r2SCAN+rVV10 run on Ge₄SeS₃ in P-1, Cl-on-S substitution, ordered-alloy cell, site 2i, Ge coordination number 3, mean interatomic distance to these Ge atoms 2.44 Å finished: Bader charge of the Cl atom in charge state +1 = -0.61 e, Bader charge of the Cl atom in charge state -1 = -0.65 e